Computed values

PBEsol gives tetragonal Ga2Ni2Sr (I4/mmm) a bulk modulus K of 66 GPa.
PBEsol predicts that orthorhombic Zr6Hf3N (Cmc21) has a bulk modulus K of 114 GPa.